DFT results

At the PBEsol on HSE06 bands level, p-type carriers in hexagonal GaS shows a drift mobility along the a axis at 300 K of 20 cm²/Vs and a drift mobility μc along c at T = 300 K of 140 cm²/Vs.
According to r2SCAN, ScNiSn (P-62m) (remark: has imaginary modes) has a lowest phonon frequency ω_min (imaginary shown as negative) of -57 cm^-1 and a maximum phonon frequency of 270 cm^-1.